DFT results

hybrid DFT (HSE06) gives a (100)-oriented orthorhombic perovskite sodium iron trifluoride surface (5.7 Å film) a computed band gap E_g of 3.23 eV.
SCAN0 predicts that AgHg2InSeS3 (Cm) has a computed band gap E_g of 1.48 eV.